At the r2SCAN level, the (110) surface of ScNi2 (Fd-3m) (no spin) shows a surface formation energy of 2.12 J m-2.

According to r2SCAN, ordered In0.5Al0.5Br2 (Pnna, no. 52) has a self-trapping energy EST of a hole of 0.82 eV and a depth of the in-gap state of the self-trapped hole of 2.02 eV.

At the r2SCAN level, NiZr3 (Cmcm, no. 63) shows a mean energy for a set of vacant lattice sites of 1.71 eV.

At the r2SCAN level, LiSi8Y7 (Pmmn, no. 59) shows a theoretical VBM–CBM gap of 0.00 eV.

At the r2SCAN level, Al2B8C2Ta3Ti5 (P6_3/mmc, no. 194) (species: O2) shows an exothermicity of the O2 uptake reaction of 10.64 eV per molecule and a first-step O2 uptake by mass of 2.5 %.

At the r2SCAN+rVV10 level, the (010) face of BaN2O4SrWZr (Cc, no. 9) shows a semilocal ionisation potential IP = E_vac − EV of 1.52 eV and an electron affinity at the semilocal level of -0.01 eV.

At the r2SCAN+rVV10 level, Cu2HgTeI2 (P31) shows a G of 12 GPa and a tensile modulus of 33 GPa.

According to r2SCAN+rVV10, Al3Li3Se4SiTe4 (P2, no. 3) has a formation enthalpy of -0.87 eV/atom.

At the r2SCAN level, C3OZr4 (Pm-3m, no. 221) shows a bulk modulus K of 234 GPa.

According to r2SCAN+U+rVV10, CrF6Na (P4_2/mcm, no. 132) has a crystallographic density Dx of 3.26 g cm⁻³ and an E_hull (compound itself excluded from the hull) of 6 meV/atom.

According to HSEsol, ordered Cs1.875Li0.125PdI2Cl4 (C2, no. 5) has a net spin moment of 0.00 μ_B/atom.

According to r2SCAN, ZnBeO2 (I-42d) has a crystallographic density Dx of 4.91 g cm⁻³, an E_hull (compound itself excluded from the hull) of 43 meV/atom and a cohesive energy of 4.98 eV/atom.